{"compound": "Mg₃CdTe₄", "space_group": "P4̄3m", "system": "Ti interstitial defect (Tiᵢ), alloy with ordered site occupancies", "method": "r²SCAN+rVV10", "QTAIM charge of the Ti atom with the defect in the +3 charge state [e]": 1.39, "QTAIM charge of the Ti atom with the defect in the +2 charge state [e]": 1.19, "QTAIM charge of the Ti atom with the defect in the +1 charge state [e]": 0.87, "QTAIM charge of the Ti atom with the defect in the 0 charge state [e]": 1.05}
{"compound": "Q³ α-cristobalite SiO₂(101) surface (4.9 SiOH nm⁻²)", "system": "band of the bend of CH bonded to two C and Ir (mixed with the skeletal bend at CH bonded to two C and Ir; rock of CH2 bonded to two C; the 5th highest in wavenumber of 5 such; one mode per cell) at the reacting site after the step O-H* + Ir(MeCp)(chd) → O-Ir(chd)* + MeCpH (chd = 1,3-cyclohexadiene), lateral cell size 1.6 nm²", "method": "GGA-PBEsol", "remark": "not checked against measurements; the product may have lower forms", "IIR per cell (E ⊥ surface) [km/mol]": 0.1}
{"compound": "amorphous In-Zn-O with In:Zn = 1:1", "system": "In atom (bonded to 6 O; to 5 O without the defect; 2.75 Å from the defect) at interstitial H (charge -1; as a hydroxyl; nearest metals Zn at 2.5 Å, In at 2.6 Å, In at 2.8 Å, Zn at 2.8 Å and In at 3.5 Å)", "method": "r²SCAN", "remark": "not checked against measurements; a learned potential made the glass; it may ionize in a larger cell; metals trap two of the electrons, and in HSE06 such forms are almost never as stable as charge +1; includes a lasting rearrangement of the glass; without the cell's charged background, about 0.2 eV higher per unit of positive charge; with the core hole its sign may differ", "initial-state In 1s binding energy relative to the average for indium in the defect-free film [eV]": 0.05, "ΔEB(In 1s, initial state) with respect to the same site in the defect-free cell [eV]": -0.19}
{"compound": "Si", "system": "vacancy–Li complex (Va_Si–Liᵢ), charge +1, spin 1, about C3v symmetry, nucleus: Si with 4 Si at 2.35 to 2.36 Å, 3.69 Å from the atom with the most spin, mean of 6 alike", "method": "HSE06", "Voronoi spin population of the atom [electrons]": 0.033, "s-projected spin magnetization within the atom's PAW sphere [electrons]": 0.002, "integrated p spin density inside the atomic PAW sphere [electrons]": 0.013, "integrated d spin density inside the atomic PAW sphere [electrons]": 0.001}
{"compound": "4H-SiC", "system": "Mg–vacancy complex (Mg_Si–Va_Si), both defects at cubic (k) sites of the Si sublattice, net magnetic moment 0 μB at q = 0 and 1 μB at q = -1, not the lowest-energy form but a metastable one at q = -1", "method": "HISS", "remark": "the same atoms are lower as another defect; the spin is unsure; may be a broken-symmetry spin state; this method missed its lab check", "transition level ε(-1/0) measured from the VBM [eV]": 2.06, "transition level ε(-1/0) measured down from the CBM [eV]": 1.62}
{"compound": "gaseous RuO(HCOO)F3", "method": "r²SCAN-D4//ωB97X-D3(BJ)", "singlet–triplet gap (ET − ES) [kJ mol⁻¹]": 17.3}
{"compound": "hydroxylated monoclinic HfO₂ (001) facet with 7.6 μ-OH groups per nm²", "system": "intact adsorbed NF3, 0.95 nm⁻² coverage", "method": "r²SCAN on r²SCAN+rVV10 geometries", "remark": "at best metastable, as a reacted form is lower", "ΔVL on adsorption with respect to the adsorbate-free substrate [eV]": -0.14}
{"compound": "Hf", "space_group": "P63/mmc", "system": "cleavage on the (10-11) plane, cut between atomic planes 2.02 Å apart", "method": "r²SCAN", "remark": "r2SCAN probably overstates the clean faces' magnetism", "energy per unit area to pull the two half-crystals rigidly apart by 0.15 Å [J/m^2]": 0.075, "energy per unit area to pull the two half-crystals rigidly apart by 0.3 Å [J/m^2]": 0.264, "energy per unit area to pull the two half-crystals rigidly apart by 0.45 Å [J/m^2]": 0.517, "energy per unit area to pull the two half-crystals rigidly apart by 0.6 Å [J/m^2]": 0.790, "energy per unit area to pull the two half-crystals rigidly apart by 0.8 Å [J/m^2]": 1.148, "energy per unit area to pull the two half-crystals rigidly apart by 1.05 Å [J/m^2]": 1.599}
{"compound": "alpha-Al₂O₃", "space_group": "R3̄c", "system": "N–Y complex (N_O–Y_Al), charge 0, spin 1/2, about C1 symmetry, nucleus: Al with 5 O at 1.86 to 2.01 Å and 1 N at 1.99 Å, 1.99 Å from the atom with the most spin", "method": "HSE06", "remark": "the isotropic part lacks core polarization", "²⁷Al isotropic hyperfine coupling constant [MHz]": -14.5, "²⁷Al dipolar hyperfine coupling b (A∥ = a_iso + 2b) [MHz]": 1.64}
{"compound": "O vacancy in amorphous In–Ge–O with a cation ratio In:Ge of 5:1", "system": "mean value over the sites", "method": "HISS + transition-state theory with r²SCAN prefactors", "remark": "a learned potential made the glass; not checked against measurements; leaves out hops that are too fast for the theory, which lowers the mean", "log10(rate/s⁻¹) at T = 100 °C, vacancy migration by the lowest-barrier single hop, charge +2": 2.8, "log10(rate/s⁻¹) at T = 250 °C, vacancy migration by the lowest-barrier single hop, charge +2": 5.7, "log10(rate/s⁻¹) at T = 400 °C, vacancy migration by the lowest-barrier single hop, charge +2": 7.3}
{"compound": "reaction Ti(N(CH3)2)2Cl2* + H* → Ti(N(CH3)2)2Cl* + HCl* on Al-terminated Al3Ti(110) precovered with 17.1 H per nm²", "system": "simulation cell of 1.4 nm² in the surface plane", "method": "RPBE//rev-vdW-DF2", "remark": "the layer rearranges into a higher form than its reference, and a lower one may exist; the search may have missed a lower arrangement of the layer; only an estimate, as no saddle converged", "ΔE‡ from the separately adsorbed reactants [eV]": 2.40, "change in transition-state energy from the clean surface, with both energies relative to the gas [eV]": 1.51}
{"compound": "H:Si₀.₅Ge₀.₅(100)-(2×1) with both atoms of every dimer singly H-terminated", "system": "surface Si atom (bonded to H, Si and Ge, and to C of the adsorbate; 0.1 Å above the adsorbate-free surface's top heavy atom) beside reacted ZnMe2 (split into CH3Zn (on Ge) and CH3 (on Si)), 0.82 nm⁻² coverage", "method": "r²SCAN on r²SCAN+rVV10 geometries", "remark": "one random arrangement of the alloy; other products may be lower", "Q_Bader of Si (ground state) [e]": 1.44, "Bader charge of Si with the core hole (hole charge included) [e]": 0.31}
{"compound": "intermediate along the protonolysis pathway PtHF₅(g) + H₂(g) → PtH₂F₄(g) + HF(g)", "system": "triplet, whose only reacting bonds are the old Pt-F and the new H-F", "method": "r²SCAN-D4//ωB97X-D3(BJ)", "remark": "not checked against measurements; a species has a lower, rearranged form; strong spin-orbit coupling is left out", "ΔH_298 with respect to the isolated reactants [kJ mol⁻¹]": -71.3}
{"compound": "the aqueous oxidation of the Si-Ge bond of Si(OH)F2-GeH3 (a cluster model of SiGe) by H2O2", "system": "3 further explicit waters, etchant at 1 mol/L, multistep oxidation", "method": "B3LYP-D4/C-PCM", "remark": "this method missed its lab check; ωB97M-V's barriers for Ge and SiGe are far above those from measured etch rates", "free-energy increase ΔG at 25 °C between the two states identified by ωB97M-V as setting the barrier [kJ mol⁻¹]": 56.1}
{"compound": "bare hexagonal La2O3(0001)", "system": "C atom (in C5H7O2; bonded to 3 H and C; one of 2 alike) of reacted acetylacetone (enol) (split into C5H7O2 (on La) and H (on O)), coverage 0.83 per nm²", "method": "r²SCAN on r²SCAN+rVV10 geometries", "remark": "other products may be lower", "Q_Bader of C (ground state) [e]": -0.04, "full span of initial-state C 1s XPS shifts within the set of like atoms (highest − lowest) [eV]": 0.06}
{"compound": "pristine rutile TiO₂(110)", "system": "surface Ti atom (bonded to 5 O, and to O of the adsorbate; 1.0 Å below the adsorbate-free surface's top heavy atom) beside the adsorbed product of the step H2O → OH* + H* (H2O dissociates at a bond to H), 0.87 nm⁻² coverage", "method": "r²SCAN ΔSCF on r²SCAN+rVV10 geometries", "remark": "the product may have lower forms; less sure for a transition metal in a compound", "initial-state contribution to the Ti 2p3/2 core-level shift relative to the substrate peak [eV]": 0.04}
{"compound": "product complex of the gas-phase ligand exchange ZnCl2 + Al(N(CH3)2)3 → Zn(N(CH3)2)Cl + Al(N(CH3)2)2Cl", "system": "spin-zero state", "method": "ωB97X-D3(BJ)", "entropy change from the isolated reactants at 298 K and 1 bar [J/(mol K)]": -169.9, "Zn–N bond length (additional bond between the reactants) [Å]": 2.02, "bond order (Mayer) of the additional Zn···N bonding interaction between the reactants": 0.57, "net Hirshfeld charge on the first reactant moiety [e]": -0.09}
{"compound": "Ga replacing As near the interface between pseudomorphic Al₀.₂₅Ga₀.₇₅As and the GaAs(001) substrate", "system": "in GaAs, 0.9 Å from interface 1, bonded to 4 Ga atoms", "method": "TASK", "remark": "one site in one model; one charge is only metastable; not converged with the cell's size; the same calculation in HSE06 missed its lab check", "ε(+2/+1) − E_VBM, GaAs [eV]": -0.42, "ε(+1/0) − E_VBM, GaAs [eV]": -0.11}
{"compound": "hydrogen interstitial defect in a-In-Sn-O, In/Sn = 5/1", "system": "155-atom model no. 1", "method": "r²SCAN + transition-state theory", "remark": "a learned potential made the glass; the activation energy is too high, to judge by measurements on In-Ga-Zn oxides", "defect diffusivity at 100 °C in charge state +1, as log10(D in cm²/s)": -18.5, "defect diffusivity at 200 °C in charge state +1, as log10(D in cm²/s)": -15.0, "defect diffusivity at 300 °C in charge state +1, as log10(D in cm²/s)": -12.7, "defect diffusivity at 400 °C in charge state +1, as log10(D in cm²/s)": -11.1}
{"compound": "the reaction Si2H6* → 2 SiH3* on Si-terminated MnP-type RhSi(011) (axes b < a < c) precovered with 12.6 Si per nm²", "system": "1.58 nm² cell", "method": "harmonic transition-state theory on RPBE//rev-vdW-DF2", "remark": "the search may have missed a lower arrangement of the layer; the reactant is unbound in this method, so this means little", "log10 kf(200 °C) in s⁻¹": 1.7, "log10 kf(300 °C) in s⁻¹": 3.5, "log10 kf(400 °C) in s⁻¹": 4.7}
{"compound": "ZnF2(110) with one added ZnF2 unit", "system": "ligand transfer F* + Hhfac → hfac* + HF, which hands hfac to the added Zn atom (originally bonded to 5 F), 1.65 nm² cell", "method": "rev-vdW-DF2//r²SCAN+rVV10", "remark": "not checked against measurements", "adsorption energy of the unreacted molecule (negative = exothermic) [eV]": -1.19, "reaction energy from the separated reactants to the separated products [eV]": -0.73, "E(adsorbed products) − E(separated reactants) [eV]": -1.08, "desorption energy (E_des) of the gas-phase product [eV]": 0.35}
{"compound": "amorphous In-Zn-O with In:Zn = 1:5", "system": "O atom (bonded to 4 Zn; 2.92 Å from the defect) at interstitial H (charge -1; as a hydroxyl; nearest metals Zn at 2.4 Å, Zn at 2.4 Å, Zn at 2.7 Å, Zn at 2.7 Å and Zn at 3.0 Å)", "method": "r²SCAN", "remark": "such values missed their lab check; a learned potential made the glass; it may ionize in a larger cell; metals trap two of the electrons, and in HSE06 such forms are almost never as stable as charge +1; includes a lasting rearrangement of the glass", "¹⁷O NMR quadrupolar coupling parameter C_Q [MHz]": -2.35, "EFG tensor asymmetry": 0.33}
{"compound": "the gas-phase protolysis Pt(MeCp)(CH3)3 + PH3 → Pt(CH3)3(PH2) + MeCpH", "system": "MeCpH: 1-methylcyclopentadiene", "method": "ωB97X-D3(BJ)", "Δ‡S at 298 K and 1 bar (singlet PES, referenced to separated reactants) [J/(mol K)]": -158.9, "zero-point energy correction to the activation enthalpy from separated reactants (singlet pathway) [kJ mol⁻¹]": -1.0}
{"compound": "added sulfur atom in amorphous Ti₃₅Si₂₂N₄₃", "system": "in one cell, at the highest saddle of the easiest endless path, with nearby atoms N 1.95, Ti 2.35, Ti 2.46, Ti 2.48, Ti 2.50, Ti 2.93 Å away", "method": "r²SCAN", "remark": "a learned potential made the glass", "Bader charge on S [e]": -0.74, "est. partial vol. of S [Å³]": 11.4, "change in the cell's magnetic moment on adding S [μ_B]": -1.71, "maximum host-atom displacement (Ti atom) [Å]": 1.30}
{"compound": "gas-phase oxidative-addition pathway from Rh(CH₂CHCH₂)(CO)₂ + CH₃CH₂I to Rh(CH₂CHCH₂)(C₂H₅)I(CO)₂", "method": "ωB97M-V//ωB97X-D3(BJ)", "remark": "this method missed its lab check on transition metals' reaction enthalpies; the path may end in a higher isomer of the product", "molar reaction enthalpy ΔrH at T = 298 K [kJ mol⁻¹]": -39.4, "ΔGr at 1 bar and 100 °C [kJ mol⁻¹]": 30.8, "ΔGr at 1 bar and 200 °C [kJ mol⁻¹]": 49.8, "ΔGr at 1 bar and 300 °C [kJ mol⁻¹]": 68.7, "ΔGr at 1 bar and 400 °C [kJ mol⁻¹]": 87.4}
{"compound": "amorphous In-Zn-O with In:Zn = 2:1", "system": "O atom (bonded to 2 In and 1 Zn at 1.98 to 2.27 Å), quenched structure 3, no defects", "method": "LAK on r²SCAN geometries", "remark": "such values missed their lab check; a learned potential made the glass", "¹⁷O NMR quadrupolar coupling parameter C_Q [MHz]": 1.65}
{"compound": "Hacac adsorbed on Ir(100)", "system": "Hacac: acetylacetone (enol)", "method": "r²SCAN+rVV10//rev-vdW-DF2", "remark": "the same calculation in rev-vdW-DF2 missed its lab check on binding energies", "Gibbs free energy change on adsorption (harmonic) at 200 °C and 10 Pa [eV]": -1.20, "Gibbs free energy change on adsorption (harmonic) at 300 °C and 10 Pa [eV]": -0.88, "Gibbs free energy change on adsorption (harmonic) at 400 °C and 10 Pa [eV]": -0.56}
{"compound": "one H atom on free-standing graphene with a four-atom hole (one C and its three neighbours)", "method": "r²SCAN+rVV10", "remark": "barely checked against measurements", "adsorption energy at the most favorable site (isolated-atom reference, positive if exothermic) [eV]": 2.73, "adsorption energy vs ½ H₂ at the lowest-energy site [eV]": -0.40, "energy relative to an adatom on the pristine sheet, at its deepest site [eV]": -1.88}
{"compound": "gaseous GeMe3(NC4H8)", "system": "name: trimethyl(pyrrolidino)germane", "method": "binary-encounter-Bethe (BEB) theory on Hartree-Fock orbitals with an ωB97M-V threshold", "remark": "this method missed its lab check", "peak electron-impact TICS [Å²]": 24.3}
{"compound": "reaction MoO2(acac)2(g) + 3 H2O(g) → Mo(s) + 7/2 C2H4(g) + 3 HCHO(g) + 3 O2(g)", "system": "acac: acetylacetonate", "method": "ωB97M-V with measured sublimation enthalpies", "remark": "this method missed its lab check", "reaction enthalpy at 298 K [eV]": 17.96}
{"compound": "gaseous SbMe2(OSiMe3)", "system": "name: dimethyl(trimethylsiloxo)antimony", "method": "G0W0@ωB97X-D3(BJ)//ωB97X-D3(BJ)", "BE of occupied level 1 (levels counted from the highest, degeneracies grouped) [eV]": 8.7}
{"compound": "hydroxylated bixbyite In2O3(111), with 3.4 bridging OH per nm²", "system": "C atom (in C2H6In; bonded to 3 H and In; C-In 2.14 Å) of the adsorbed product of the step O-H* + InMe3 → O-InMe2* + CH4, coverage 0.56 per nm²", "method": "PBEsol ΔSCF on r²SCAN+rVV10 geometries", "remark": "not checked against measurements; the product may have lower forms", "ΔEB(C 1s) relative to gas-phase TMIn (C bound to 3 H and In) [eV]": -1.48}